First-principles data

Formula	Space group	Case	Functional	Result
CdInNi2Zr	Cmmm, #65	uniaxial [001] strain of -0.5%	DFT-PBEsol	unit cell dimension a 9.541 Å; lattice parameter b 9.872 Å; c lattice constant 3.524 Å; ρ_calc 8.723 g cm⁻³; average nearest-neighbor distance 2.574 Å; minimum distance from Cd to its nearest neighbors 2.697 Å
B2FeNi	Amm2, #38	uniaxial [010] strain of -2%	DFT-PBEsol	unit cell dimension a 3.022 Å; lattice parameter b 2.795 Å; c lattice constant 7.278 Å; ρ_calc 7.355 g cm⁻³; average nearest-neighbor distance 1.957 Å; minimum distance from Ni to its nearest neighbors 2.067 Å